Calculations on rhombohedral Br₂Zr (space group R3m) with r²SCAN+rVV10 shifted to the HSE06 gap yield a zero-frequency electronic refractive index of 2.99, a high-frequency dielectric constant of 8.96, a RI at 589 nm of 4.43, a zero-frequency electronic birefringence Δn(0) of 0.942, an optical birefringence at 589 nm of 2.474 and a direct absorption edge (α = 1 μm⁻¹) of 1.91 eV. Calculations on FeRuSi2 (space group P4/mmm) with DFT-HSE06 yield a max abs(m) in Fe atomic spheres of 1.09 Bohr magnetons and a max abs(m) in Ru atomic spheres of 0.13 Bohr magnetons. With r²SCAN+U, we obtain for monoclinic Ba₂MnO₆Ta (space group C2/c) an energy above hull (E_hull) of 4 meV/atom, a density ρ of 7.50 g/cc and a formation enthalpy with spin-orbit coupling of -3.072 eV atom⁻¹. Calculations on CrNi2Pt (space group P4/mmm) with DFT-r2SCAN yield an ε_1 at 633 nm of -5.4 and an optical dielectric constant (imaginary part, 633 nm) of 45. Calculations on rhombohedral Br₆CeIn₂Rb (space group R3) with r²SCAN+U yield a cerium site moment of 1.01 Bohr magnetons. Calculations on ScMg4 (space group I4/mmm) with DFT-r2SCAN yield a V/N of 22.9 Å3/atom. With r²SCAN+rVV10 shifted to the HSE06 gap, we obtain for monoclinic CuF₅Rh (space group C2/c) a zero-frequency electronic refractive index of 1.72, a high-frequency dielectric constant of 2.95, a RI at 589 nm of 1.75, a zero-frequency electronic birefringence Δn(0) of 0.203, an optical birefringence at 589 nm of 0.234 and a reciprocal dispersive power of 24. With DFT-r2SCAN, we obtain for Hf6CoAl2 (space group P-62m) a total DOS at the Fermi energy calculated with SOC of 0.97 per eV per atom and a cohesive energy with SOC of 5.67 eV atom⁻¹. With DFT-r2SCAN, we obtain for tetragonal Al₅Ca₂Zn₃ (space group P4̄m2) an average Ca Bader charge of 1.37 e, an average Zn Bader charge of -0.95 e and an average Al Bader charge of 0.02 e. Calculations on MnSnSb (space group Fmmm) with DFT-r2SCAN yield a largest on-site spin moment (sphere-integrated) of 3.76 Bohr magnetons. Calculations on orthorhombic Bi₂SSe₂ (space group Pnma) with r²SCAN shifted to the HSE06 gap + SOC yield a refractive index for 589 nm light polarised parallel to the a-axis of 4.96, a refractive index at 589 nm for light polarized along b of 5.23 and a n (E ∥ c, λ = 589 nm) of 5.07. Calculations on K4HgP2 (space group R-3m) with r²SCAN+rVV10 yield a m_e* in the ab plane of 0.37 m₀ and an electron effective mass along c of 0.25 m₀. Calculations on RbAuC2 (space group P4/mmm) with r²SCAN shifted to the HSE06 gap yield a calculated absorption onset relative to the band gap of 0.12 eV, a direct absorption edge (α = 10 μm⁻¹) of 3.20 eV, an α_direct at λ = 589 nm of 0.00 per μm and a photovoltaic efficiency limit of a 0.5 μm film from direct optical transitions of 3.4 %. Calculations on rhombohedral FeO₈S₂Tl (space group R3̄) with DFT-HSE06 yield a calculated minimum direct band gap of 3.21 eV and a calculated energy gap including spin-orbit interaction of 3.20 eV. Calculations on C13H19NO (space group Cc) with r²SCAN+rVV10 yield a size of the N NMR quadrupolar coupling C_Q of 3.55 MHz and a maximum nitrogen nuclear quadrupole resonance (NQR) frequency of 2.70 MHz. Calculations on orthorhombic Cu₆Th (space group Pnma) with DFT-r2SCAN yield a calculated energy gap including spin-orbit interaction of 0.00 eV. With DFT-r2SCAN, we obtain for trigonal MgPd₃Sc₂ (space group P3̄m1) a CIELAB lightness L* of 72, a CIELAB a* of 4, a b* of 13 and a C* (CIELAB color) of 14. Calculations on rhombohedral Bi₂CaZr (space group R3̄m) with r²SCAN+rVV10 yield a 4d orbital population per Zr atom (occupied states) of 2.8, a centroid of the occupied Zr 4d PDOS (E_F = 0) of -2.33 eV, a 6s orbital population per Bi atom (occupied states) of 1.7, a centroid of the occupied Bi 6s PDOS (E_F = 0) of -10.91 eV, a 6p orbital population per Bi atom (occupied states) of 4.1 and a centroid of the occupied Bi 6p PDOS (E_F = 0) of -2.39 eV. With DFT-r2SCAN, we obtain for cubic MgRhRuSb (space group F4̄3m) an unscreened free-carrier plasma energy ħω_p of 3.48 eV, a lowest plasmon energy of 17.90 eV, a solar absorptivity of the opaque material of 49 %, a visible light transmission (VLT) through a 10 nm film of 25 % and a mean interband ε″ (800–2500 nm) of 24. With r²SCAN+rVV10, we obtain for cubic EuPo (space group Fm3̄m) an imaginary part of the dielectric constant due to interband transitions at 3 eV of 6.3 and an imaginary part of the dielectric constant due to interband transitions at 5 eV of 9.3. Calculations on Mg2Ni2Ta2O9 (space group P-3c1) with r²SCAN+U yield a hole effective mass in the ab plane of 5.8 m₀ and a hole effective mass along the c axis of 12 m₀. With r²SCAN+rVV10, we obtain for orthorhombic Ba₄BiS₂ (space group Cmcm) a logarithmic volume derivative of the magnetic moment of 0.06 and a bulk modulus B of 32.4 GPa. With r²SCAN+rVV10, we obtain for tetragonal CdCl₅In₂Rb (space group I4/mcm) a V/N of 28.0 Å3/atom. With DFT-r2SCAN, we obtain for Y3MgCo2 (space group P4/mmm) an average Y Bader charge of 1.31 e, an average Mg Bader charge of -0.47 e and an average Co Bader charge of -1.73 e. With DFT-r2SCAN, we obtain for the 119Sn Mössbauer spectrum of Au4In2SnBi (space group Fmmm) a Sn isomer shift δ (vs. CaSnO₃ or SnO₂) of 2.35 mm/s, a nuclear quadrupole splitting of Sn of 0.63 mm/s, a main component V_zz of the EFG tensor at Sn of -6.95 ×10²¹ V/m² and a (V_xx − V_yy)/V_zz at the Sn site of 0.74. Calculations on alpha-AlBaCaF₇ with r²SCAN shifted to the HSE06 gap yield a direct absorption edge (α = 1 μm⁻¹) of 9.83 eV, a calculated absorption onset relative to the band gap of 0.33 eV, a direct absorption edge (α = 10 μm⁻¹) of 10.75 eV, an α_direct at λ = 589 nm of 0.00 per μm and a photovoltaic efficiency limit of a 0.5 μm film from direct optical transitions of 0.0 %. Calculations on NaTlUSe3 (space group P21/m) with r²SCAN+rVV10 yield a U-site μ_spin magnitude (incl. SOC) of 1.84 Bohr magnetons and a total spin moment (SOC included) of 1.89 μB per formula unit. Calculations on cubic SbSe₃Tl₃ (space group P2₁3) with r²SCAN+rVV10 shifted to the HSE06 gap yield a zero-frequency electronic refractive index of 3.26, a high-frequency dielectric constant of 10.6, a RI at 589 nm of 4.12, a direct absorption edge (α = 1 μm⁻¹) of 1.70 eV, a calculated absorption onset relative to the band gap of 0.19 eV and a direct absorption edge (α = 10 μm⁻¹) of 2.18 eV. Calculations on monoclinic NaNb₃O₁₆Te₄ (space group P2₁/m) with DFT-r2SCAN yield an effective mass of electrons along the crystallographic b axis of 0.56 m₀. With r²SCAN+U, we obtain for monoclinic Al₆MnO₁₉Si₄ (space group P2₁/m) a b-axis hole effective mass of 11 m₀. Calculations on monoclinic ordered Rb₁.₅Na₀.₅CeS₃ (space group C2/m) with r²SCAN+rVV10 yield a centroid of the occupied S 3p PDOS (E_VBM = 0) of -0.90 eV. Calculations on triclinic C₃₀H₄₆ (space group P1̄) with r²SCAN+rVV10 yield a band gap pressure coefficient of -62.7 meV/GPa, a calculated band gap volume deformation potential of 0.71 eV, a calculated direct band gap deformation potential ∂E_g,dir/∂ln V of 0.55 eV and a bulk modulus B of 11.3 GPa.